| formula | space group | case | functional | result |
|---|---|---|---|---|
| Re₃RuO | P3̄m1, No. 164 | (0001)-oriented surface | DFT (r2SCAN) | workfunction 6.83 eV |
| CsAuSn15Te15 | P1 | - | DFT (r2SCAN) | cell volume per atom 33.4 Å^3/atom |
| GeAs2O5 | Pbcn | - | DFT (r2SCAN) | bulk modulus B 101 GPa |
| Na₂CuVO₄ | Pc, No. 7 | - | DFT (r2SCAN) | cell volume per atom 13.3 Å^3/atom |